crystal, symmetry, case, theory, remark, result, experiment
K₂BaW₂O₈, R3̄m, -, PBEsol, -, G_VRH 13.55 GPa; isotropic Young's modulus in the Voigt–Reuss–Hill (VRH) scheme 36.30 GPa; second-order elastic constant C11 51.36 GPa; second-order elastic constant C12 25.31 GPa; second-order elastic constant C13 26.98 GPa; second-order elastic constant C33 86.27 GPa, -
Y₆P₃Te₂S, C2/m, -, PET-OMAD-S (machine-learned potential), -, G_VRH 49.78 GPa; isotropic Young's modulus in the Voigt–Reuss–Hill (VRH) scheme 123.0 GPa; maximum zone-centre vibrational frequency of the computational cell 327.7 cm⁻¹; mixing energy relative to Y₂PTe and Y₂PS in the R3̄m structure 31.94 meV per atom; polycrystalline Poisson's ratio ν (Hill average) 0.235; polycrystalline longitudinal sound velocity 5.184 km/s, -
ordered Hg₀.₅Zn₀.₅Se₀.₇₅Te₀.₂₅, R3m, -, PET-OMAD-S (machine-learned potential), -, G_VRH 18.14 GPa; isotropic Young's modulus in the Voigt–Reuss–Hill (VRH) scheme 48.76 GPa; second-order elastic constant C11 79.87 GPa; second-order elastic constant C12 38.27 GPa; second-order elastic constant C13 35.12 GPa; second-order elastic constant C33 91.65 GPa, -
Ni₂Cu₃Al₃, P6̄2m, -, EAM (force field), -, G_VRH 16.83 GPa; isotropic Young's modulus in the Voigt–Reuss–Hill (VRH) scheme 47.50 GPa; second-order elastic constant C11 99.13 GPa; second-order elastic constant C12 88.16 GPa; second-order elastic constant C13 73.44 GPa; second-order elastic constant C33 133.2 GPa, -
ordered CsMgP₀.₅As₀.₅, P4mm, -, PBEsol, -, G_VRH 17.58 GPa; isotropic Young's modulus in the Voigt–Reuss–Hill (VRH) scheme 41.69 GPa; second-order elastic constant C11 62.49 GPa; second-order elastic constant C12 7.97 GPa; second-order elastic constant C13 12.82 GPa, -
GaB3N3P, R3m, -, PBEsol, -, G_VRH 138.8 GPa; isotropic Young's modulus in the Voigt–Reuss–Hill (VRH) scheme 345.6 GPa; second-order elastic constant C11 383.2 GPa; second-order elastic constant C12 140.0 GPa; second-order elastic constant C13 96.82 GPa; second-order elastic constant C33 628.8 GPa, -
MgZr₂C, R3̄m, -, PET-OMAD-S (machine-learned potential), -, G_VRH 47.88 GPa; isotropic Young's modulus in the Voigt–Reuss–Hill (VRH) scheme 119.1 GPa; second-order elastic constant C11 192.1 GPa; second-order elastic constant C12 43.48 GPa; second-order elastic constant C13 31.74 GPa; second-order elastic constant C33 119.2 GPa, -
Sr2SCl2, R-3m, -, PET-OMAD-S+D3(BJ) (machine-learned potential), -, G_VRH 14.79 GPa; isotropic Young's modulus in the Voigt–Reuss–Hill (VRH) scheme 37.81 GPa; second-order elastic constant C11 65.33 GPa; second-order elastic constant C12 20.41 GPa; second-order elastic constant C13 19.09 GPa; second-order elastic constant C33 29.00 GPa, -
BaSrCa2Li, P4/mmm, -, PET-OMat-S (machine-learned potential), -, G_VRH 6.81 GPa; isotropic Young's modulus in the Voigt–Reuss–Hill (VRH) scheme 17.35 GPa; second-order elastic constant C11 25.48 GPa; second-order elastic constant C12 7.31 GPa; second-order elastic constant C13 6.46 GPa; second-order elastic constant C33 24.20 GPa, -
ZrO2, P42/nmc, at 15 GPa, r2SCAN, -, G_VRH 112.1 GPa; isotropic Young's modulus in the Voigt–Reuss–Hill (VRH) scheme 294.3 GPa; second-order elastic constant C11 467.6 GPa; second-order elastic constant C12 285.0 GPa; second-order elastic constant C13 113.5 GPa, "ZrO2 (monoclinic, P21/c) at ambient pressure: shear modulus 96 GPa (polycrystal, 298 K); ZrO2 (tetragonal, P42/nmc) at ambient pressure: Young's modulus 200 GPa (ceramic)"
ordered NaMg₀.₅Zn₀.₅As, P4̄m2, -, PET-OMAD-S (machine-learned potential), -, G_VRH 21.61 GPa; isotropic Young's modulus in the Voigt–Reuss–Hill (VRH) scheme 54.12 GPa; second-order elastic constant C11 79.68 GPa; second-order elastic constant C12 16.42 GPa; second-order elastic constant C13 18.59 GPa; second-order elastic constant C33 62.30 GPa, -
BaFeRhP₂, I4̄m2, -, MACE-MPA-0 (machine-learned potential), -, G_VRH 40.11 GPa; isotropic Young's modulus in the Voigt–Reuss–Hill (VRH) scheme 102.5 GPa; second-order elastic constant C11 163.8 GPa; second-order elastic constant C12 56.16 GPa; second-order elastic constant C13 52.46 GPa; second-order elastic constant C33 82.42 GPa, -
Pd₃PtS₄, Fmmm, -, PET-OMAD-S (machine-learned potential), -, G_VRH 20.76 GPa; isotropic Young's modulus in the Voigt–Reuss–Hill (VRH) scheme 58.65 GPa; maximum zone-centre vibrational frequency of the computational cell 425.7 cm⁻¹; mixing energy relative to PtS and PdS in the P42/mmc structure -1.839 meV per atom; polycrystalline Poisson's ratio ν (Hill average) 0.412; polycrystalline longitudinal sound velocity 4.377 km/s, -
ordered Sn₀.₄Ge₀.₆S₀.₂Se₀.₈, R3m, -, PET-OMat-S (machine-learned potential), -, G_VRH 18.60 GPa; isotropic Young's modulus in the Voigt–Reuss–Hill (VRH) scheme 47.08 GPa; second-order elastic constant C11 75.01 GPa; second-order elastic constant C12 21.76 GPa; second-order elastic constant C13 24.68 GPa; second-order elastic constant C33 32.94 GPa, -
Sc₄Al₃N₇, R3̄m, -, PET-OMat-S (machine-learned potential), -, G_VRH 152.7 GPa; isotropic Young's modulus in the Voigt–Reuss–Hill (VRH) scheme 371.0 GPa; second-order elastic constant C11 438.5 GPa; second-order elastic constant C12 132.0 GPa; second-order elastic constant C13 78.33 GPa; second-order elastic constant C33 497.1 GPa, -
tetragonal lanthanum fluoride selenide, -, -, PET-MAD-S 1.6 (machine-learned potential), -, G_VRH 33.77 GPa; isotropic Young's modulus in the Voigt–Reuss–Hill (VRH) scheme 88.97 GPa; second-order elastic constant C11 135.1 GPa; second-order elastic constant C12 59.25 GPa; second-order elastic constant C13 62.92 GPa; second-order elastic constant C33 98.35 GPa, -
LaRu2B2, I4/mmm, -, HSE06, doubtful: the cell is unstable against strain in DFT, G_VRH 53.96 GPa; isotropic Young's modulus in the Voigt–Reuss–Hill (VRH) scheme 142.3 GPa; second-order elastic constant C11 306.2 GPa; second-order elastic constant C12 137.4 GPa; second-order elastic constant C13 37.29 GPa; second-order elastic constant C33 201.9 GPa, -
TaV₂C₃, P4/nmm, -, PET-OMat-S (machine-learned potential), -, G_VRH 187.3 GPa; isotropic Young's modulus in the Voigt–Reuss–Hill (VRH) scheme 460.2 GPa; second-order elastic constant C11 528.5 GPa; second-order elastic constant C12 190.1 GPa; second-order elastic constant C13 130.8 GPa; second-order elastic constant C33 581.8 GPa, -
Zr₅Al, Cmmm, -, PET-OMat-S (machine-learned potential), -, G_VRH 30.31 GPa; isotropic Young's modulus in the Voigt–Reuss–Hill (VRH) scheme 81.31 GPa; polycrystalline Poisson's ratio ν (Hill average) 0.342; polycrystalline longitudinal sound velocity 4.534 km/s; polycrystalline shear wave velocity 2.224 km/s; Debye temperature (elastic) 266.1 K, -
FeNi4, I4/m, -, SevenNet-0 (machine-learned potential), -, G_VRH 59.43 GPa; isotropic Young's modulus in the Voigt–Reuss–Hill (VRH) scheme 160.2 GPa; polycrystalline Poisson's ratio ν (Hill average) 0.348; polycrystalline longitudinal sound velocity 5.372 km/s; polycrystalline shear wave velocity 2.593 km/s; Debye temperature (elastic) 391.1 K, -
PoAlGaS4, I-4, -, rVV10+SOC, -, G_VRH 18.61 GPa; isotropic Young's modulus in the Voigt–Reuss–Hill (VRH) scheme 44.29 GPa; maximum zone-centre vibrational frequency of the computational cell 444.2 cm⁻¹; mixing energy relative to PoAl₂S₄ and PoGa₂S₄ in the I4/m structure 2.276 meV per atom; polycrystalline Poisson's ratio ν (Hill average) 0.190; polycrystalline longitudinal sound velocity 3.429 km/s, -
TaMoGa, I4mm, -, PET-OMat-S (machine-learned potential), -, G_VRH 88.94 GPa; isotropic Young's modulus in the Voigt–Reuss–Hill (VRH) scheme 229.3 GPa; second-order elastic constant C11 268.6 GPa; second-order elastic constant C12 142.9 GPa; second-order elastic constant C13 122.9 GPa; second-order elastic constant C33 316.2 GPa, -
ordered In₀.₅Ga₀.₅S₀.₂₅Te₀.₇₅, Pm, -, PET-MAD-S 1.6+D3(BJ) (machine-learned potential), -, G_VRH 15.02 GPa; isotropic Young's modulus in the Voigt–Reuss–Hill (VRH) scheme 37.34 GPa; maximum zone-centre vibrational frequency of the computational cell 271.7 cm⁻¹; polycrystalline Poisson's ratio ν (Hill average) 0.243, -
Y₂ZnAl, Amm2, -, PET-OMAD-S (machine-learned potential), -, G_VRH 30.90 GPa; isotropic Young's modulus in the Voigt–Reuss–Hill (VRH) scheme 78.30 GPa; structural energy difference relative to the Fm3̄m form 40.76 meV per atom; polycrystalline Poisson's ratio ν (Hill average) 0.267; polycrystalline longitudinal sound velocity 4.492 km/s; polycrystalline shear wave velocity 2.532 km/s, -
Mg5CdTe3Se3, Pmm2, -, PET-OMat-S (machine-learned potential), -, G_VRH 31.86 GPa; isotropic Young's modulus in the Voigt–Reuss–Hill (VRH) scheme 79.30 GPa; maximum zone-centre vibrational frequency of the computational cell 260.1 cm⁻¹; polycrystalline Poisson's ratio ν (Hill average) 0.245; polycrystalline longitudinal sound velocity 4.398 km/s; polycrystalline shear wave velocity 2.557 km/s, -
Cu₂ZnSnS₂Te₂, Fmm2, -, PBEsol, -, G_VRH 24.20 GPa; isotropic Young's modulus in the Voigt–Reuss–Hill (VRH) scheme 64.43 GPa; maximum zone-centre vibrational frequency of the computational cell 280.8 cm⁻¹; polycrystalline Poisson's ratio ν (Hill average) 0.331; polycrystalline longitudinal sound velocity 4.142 km/s; polycrystalline shear wave velocity 2.082 km/s, -
K₂N₃Br, P4/mbm, -, PET-OMat-S (machine-learned potential), -, G_VRH 10.25 GPa; isotropic Young's modulus in the Voigt–Reuss–Hill (VRH) scheme 25.70 GPa; second-order elastic constant C11 41.39 GPa; second-order elastic constant C12 26.00 GPa; second-order elastic constant C13 -7.40 GPa; second-order elastic constant C33 53.49 GPa, -
FrRbK₂OI₂, I4mm, -, N12, -, G_VRH 3.73 GPa; isotropic Young's modulus in the Voigt–Reuss–Hill (VRH) scheme 9.85 GPa; second-order elastic constant C11 22.99 GPa; second-order elastic constant C12 9.54 GPa; second-order elastic constant C13 3.29 GPa, -
Hf₅W, P4/mmm, -, PET-OMat-S (machine-learned potential), -, G_VRH 29.52 GPa; isotropic Young's modulus in the Voigt–Reuss–Hill (VRH) scheme 80.45 GPa; second-order elastic constant C11 150.7 GPa; second-order elastic constant C12 72.93 GPa; second-order elastic constant C13 81.69 GPa; second-order elastic constant C33 112.9 GPa, -
BaSnV₂O₈, P3̄m1, -, PET-OMat-S (machine-learned potential), -, G_VRH 22.98 GPa; isotropic Young's modulus in the Voigt–Reuss–Hill (VRH) scheme 61.49 GPa; second-order elastic constant C11 122.7 GPa; second-order elastic constant C12 60.52 GPa; second-order elastic constant C13 35.90 GPa; second-order elastic constant C33 81.50 GPa, -
ordered AlP₀.₅As₀.₅, R3m, -, PET-OMat-S+D3(BJ) (machine-learned potential), -, G_VRH 42.48 GPa; isotropic Young's modulus in the Voigt–Reuss–Hill (VRH) scheme 108.5 GPa; second-order elastic constant C11 146.6 GPa; second-order elastic constant C12 53.76 GPa; second-order elastic constant C13 43.88 GPa; second-order elastic constant C33 155.6 GPa, -
Cu2ZnI4, P-42m, -, PET-OMat-S (machine-learned potential), -, G_VRH 12.17 GPa; isotropic Young's modulus in the Voigt–Reuss–Hill (VRH) scheme 31.10 GPa; second-order elastic constant C11 33.37 GPa; second-order elastic constant C12 17.68 GPa; second-order elastic constant C13 18.80 GPa; second-order elastic constant C33 32.49 GPa, -